B3LYP-D4/C-PCM predicts that the first transition state in the aqueous cleavage of the Si-Si bond of SiH2(OH)-SiH(SiH3)2 (a cluster model of silicon) by OH⁻ (3 further explicit waters, etchant at 1 mol/L, direct path with no adduct; at this point: Si-O forms, Si-Si breaks and H transfer) has a Si-Si distance (bond to the leaving group) of 2.422 Å, a magnitude of the imaginary frequency of 311 cm-1, a Si-O distance (forming bond) of 2.209 Å and an angle between the forming bond and the bond to the leaving group of 172 degrees.